DFT results

| crystal | system | functional | remark | Zn 2p core-level shift (CLS) from the mean Zn binding energy in the pristine film [eV] |
|---|---|---|---|---|
| amorphous-phase InGaZnO$_4$ | Zn atom (neighbours O at 1.85, 1.86 and 2.04 Å; nearest metal Ga at 2.94 Å; 2.52 Å from the defect) at an O vacancy (charge +2; the missing O was bonded to 2 In, 1 Ga and 1 Zn; nearest metals Zn at 2.5 Å, In at 2.5 Å, Ga at 2.7 Å, In at 2.8 Å and Zn at 3.1 Å) | LAK ΔSCF on r²SCAN geometries | not checked against measurements; a learned potential made the glass; without the cell's charged background, about 0.2 eV higher per unit of positive charge | 0.61 |